Simulation summary

O4VY (space group P4/nbm)
functional: TM
relative total energy (I41/amd phase taken as zero): 51.49 meV/atom